DFT results

## β-Si3N4(0001) with 6.0 NH2 and 6.0 NH per nm², etch step (*N)SiF3 + ClF3(g) → *N(ClF2) + SiF4(g) (ClF3 breaking the last Si-N back bond; once the site has reacted with 2 HF), 1.50 nm² cell
r2SCAN+rVV10 results
length of the new N-Cl bond in the product: 1.60 Å

## intermediate in the gas-phase ligand-exchange reaction Sn(C2H5)Cl + Zn(C2H5)2 → Sn(C2H5)2 + Zn(C2H5)Cl, S = 0, old bonds retained and new bonds formed, not on the reaction path
ωB97X-D3(BJ) results
Zn-Cl distance (bond that the reaction forms): 2.31 Å
Zn-Cl Mayer bond order (bond that the reaction forms): 0.63

## amorphous In-Ga oxide (In:Ga = 1:1), O atom (bonded to 2 In and 1 Ga; 2.44 Å from the defect) at interstitial H (charge +1; as a hydroxyl; nearest metals In at 2.5 Å, In at 2.6 Å, In at 2.7 Å, Ga at 2.8 Å and Ga at 2.8 Å)
r2SCAN results
remark: not checked against measurements; a learned potential made the glass; includes a lasting rearrangement of the glass; without the cell's charged background, about 0.2 eV higher per unit of positive charge; with the core hole its sign may differ
initial-state O 1s binding-energy shift (relative to its element's mean in the defect-free film): 0.40 eV
initial-state O 1s binding-energy shift (relative to the same atom without the defect): 0.19 eV

## gas-phase reaction Ta(OH)2F3 + H2O → Ta(OH)3F2 + HF
ωB97X-D3(BJ) results
Ta-F distance (reacting bond in the first reactant): 1.89 Å
Ta-F Mayer bond order (reacting bond in the first reactant): 0.99
Hirshfeld charge on the Ta in the first reactant: 0.96 e
H-O distance (reacting bond in the second reactant): 0.96 Å
H-O Mayer bond order (reacting bond in the second reactant): 1.00